Computed values

According to rVV10, triclinic C4H5NO4Se (No. 2) has a lowest optical phonon at the zone centre (negative if imaginary) of 55.01 cm⁻¹. According to SevenNet-0 (machine-learned potential), tetragonal MgBaSbH (No. 129) has a shear modulus (Hill average) of 14.77 GPa, a Young's modulus (Hill average) of 38.08 GPa, an elastic constant C11 of 73.25 GPa, an elastic constant C12 of 28.17 GPa, an elastic constant C13 of 25.94 GPa and an elastic constant C33 of 23.79 GPa. According to vdW-DF-C09, hexagonal BiMg (No. 194) (in the unit cell of LiBi) (remark: doubtful) has a density of states within about 0.2 eV of the Fermi level of 0.421 states/eV per atom. At the PET-MAD-S 1.6 (machine-learned potential) level, tetragonal Ga4Zn3Sr2Si (No. 115) shows a volume of 19.9 Å³/atom. At the rev-vdW-DF2 level, orthorhombic In2Te5 (No. 36) shows a calculated smallest direct gap of 0.833 eV. At the r2SCAN level, monoclinic Ga4As3F3 (No. 8) shows a mean distance from the As site to its first shell of neighbours of 2.440 Å. According to PET-OMat-S (machine-learned potential), IrCo3Al4 (P4/mmm) has a formation energy of -0.69 eV/atom. At the TASK level, tetragonal GeSnC (No. 109) shows a density of states within about 0.2 eV of the Fermi level of 0.269 states/eV per atom.